First-principles data

[MS2] tetragonal Hf2PbBaO6 in No. 123: conduction-band effective mass = 0.80 m0